{"compound": "clean α-Al2O3(0001) surface", "system": "surface O atom (bonded to 5 Al; 2.2 Å below the adsorbate-free surface's top heavy atom) beside reacted Ta(NMe2)5 (split into C8H24N4Ta (on Al and O) and C2H6N (on Al)), coverage 0.73 per nm²", "method": "r2SCAN+rVV10", "remark": "other products may be lower", "shortest bond length O-Al [Å]": 1.87, "longest bond length O-Al [Å]": 2.15}